According to ωB97X-D3(BJ), gaseous (SiH2O)3 (name: cyclotrisiloxane) has a R_Si–O of 1.641 Å and a R_Si–H of 1.477 Å.